Simulation summary

o-HfO$_{2}$ in Pca2$_{1}$, F replacing O complexed with F replacing O, charge +1, spin 1/2, on the O site with 3 Hf at a mean 2.10 Å and the O site with 3 Hf at a mean 2.10 Å, about C1 symmetry, nucleus: Hf with 7 O at 2.04 to 2.27 Å, 5.8 Å from the atom with the most spin by PBEsol on HSE06 geometries (remark: this charge is never the stable one; the electron may be partly the host's own) → N↑ − N↓ in the atom's Voronoi cell 0.004 electrons
4H-SiC in P6$_{3}$mc, O interstitial defect complexed with P replacing C, 4H polytype, charge 0, spin 1/2, on the quasi-cubic site of C, about C1 symmetry, nucleus: Si with 4 C at 1.91 to 1.93 Å, 3.18 Å from the atom with the most spin by r²SCAN on HSE06 geometries (remark: this charge is never the stable one; probably depends on the cell's size; sensitive to the k-mesh) → N↑ − N↓ in the atom's Voronoi cell 0.011 electrons
hexagonal La$_{2}$O$_{3}$, O vacancy defect complexed with Hf replacing La, charge 0, spin 1/2, on the O site with 4 La at a mean 2.39 Å, about Cs symmetry, nucleus: La with 7 O at 2.37 to 2.88 Å, 3.75 Å from the atom with the most spin, mean of 2 alike by PBEsol on HSE06 geometries (remark: this charge is never the stable one) → N↑ − N↓ in the atom's Voronoi cell 0.043 electrons
beta-Si$_{3}$N$_{4}$, Bi replacing Si, charge -2, spin 1/2, about Cs symmetry, nucleus: Si with 4 N at 1.67 to 1.78 Å, 3.46 Å from the atom with the most spin, mean of 2 alike by r²SCAN on HSE06 geometries → N↑ − N↓ in the atom's Voronoi cell 0.006 electrons